Task: estimate the GFN1-xTB (tight binding) result for a neutral F interstitial in Si2CGe (space group P3m1) (36-atom cell).
Answer: density of states within about 0.4 eV of the Fermi level 0.111 states/eV per atom

Task: estimate the DFT-PBEsol result for HfTiN2 (space group P-6m2).
Answer: lattice constant a 3.028 Å, lattice constant c 5.221 Å, density 10.19 g/cm³, mean distance to the nearest neighbour 2.167 Å and shortest distance between two atoms 2.153 Å